First-principles data

When Ni6GaSi in P4/mmm is calculated with LDA, the average volume per atom is 10.4 Å³ per atom.
When La11Fe4In9 in #65 is calculated with PBE, the average volume per atom is 27.5 Å³ per atom.
When Ni3Cd3AlAs in #25 is calculated with PBEsol, the average volume per atom is 15.3 Å³ per atom.
When ordered PbSe0.25S0.75 in #221 (ε_biax = +1.2% in the (001) plane) is calculated with PBE, the average volume per atom is 28.5 Å³ per atom.
We ran PBEsol on ordered NiGe0.5Si0.5 in #25 and found that its average volume per atom is 12.1 Å³ per atom.
When Zn2PbGeO6 in #146 is calculated with PBEsol, the average volume per atom is 11.0 Å³ per atom.
When ScFeBC in #99 is calculated with MACE-MPA-0 (machine-learned potential), the average volume per atom is 10.8 Å³ per atom.
We ran r2SCAN on Sc3GaAl2N6 in Amm2 (+1.2% biaxial strain in the (100) plane) and found that its average volume per atom is 12.0 Å³ per atom.